Calculations on α-NaSbS2 with rev-vdW-DF2 yield an energy of formation of -0.74 eV per atom. With BEEF-vdW, we obtain for Cl5 K1 Pb2 (space group P2_1/c, monoclinic) an elastic constant C33 of 34.4 GPa, an elastic constant C44 of 10.3 GPa and an elastic constant C66 of 11.0 GPa. With r2SCAN+D3, we obtain for orthorhombic GdScO3 a spin moment of Gd of 6.85 μB. With vdW-DF-cx, we obtain for Heusler Co2TiSn a net moment of 0.50 μB per atom. As measured, it has a saturation moment per atom of 0.482 μB (at 4.2 or 5 K).